- α-PbO [P4/nmm]: PBE+D3(BJ) (remark: without LO-TO splitting) highest-frequency Γ mode without LO–TO splitting 395 cm-1
- hexagonal WO3 [P6/mmm]: DFT (PBE) calculated direct band gap 1.414 eV [lab value: WO3 (P21/c): smallest direct gap = 3.5 eV (direct optical gap, photoelectrochemical)]
- tetragonal rutile VO2: DFT (PBEsol) (remark: doubtful: it includes the strain energy of another functional's geometry) E_f -2.44 eV atom⁻¹ [lab value: formation enthalpy = -713 kJ/mol (tetragonal)]
- W3Ag [P2/m]: EAM (force field) lowest ω_opt(Γ) (< 0 if imaginary) 83.77 cm-1
- BiAsO4 [I41/a]: HSE06@PBE calculated direct band gap 4.422 eV
- La3Ga2Al2Cl [Cm]: RPBE mean density of states in a window of roughly ±0.4 eV centred on EF 0.421 states/eV per atom
- SrTiPt2Ga2 [Imm2], under 2 GPa: DFT (PBE) maximum first-shell Sr–neighbour separation r_max 3.805 Å, volumetric strain -2.319 %
- Sc2AlN3 [P-3m1], ε_[0001] = +1.6%, uniaxial: DFT (PBEsol) ⟨ε⊥⟩ -0.255 %